Calculations on a parallel MoSi₂N₄ bilayer with the top layer sliding from AbBcBbA BcCaCcB to AbBcBbA CaAbAaC stacking (compressed along the stacking direction at 8 GPa, stacking written bottom first, anions in caps) with r2SCAN+rVV10 (remark: not checked against measurements) yield a 2D elastic stiffness constant C11 of the monolayer of 579.1 N/m and a 2D elastic stiffness constant C12 of the monolayer of 167.3 N/m.